At the LDA level, a 2D sheet of GeSb₂Se₄ (remark: doubtful: the gap is so narrow that the bands may be crossed or inverted) shows a computed band gap of 0.03 eV. At the HSE06 level, PbSiP2 [R3m] shows a computed band gap of 0.71 eV. At the WC level, IrNiSi4 [R-3m] (at 2.5 GPa) shows a computed band gap of 0.00 eV. At the PBE level, tetragonal Ba₂GaTaO₆ [#123] shows a computed band gap of 1.30 eV.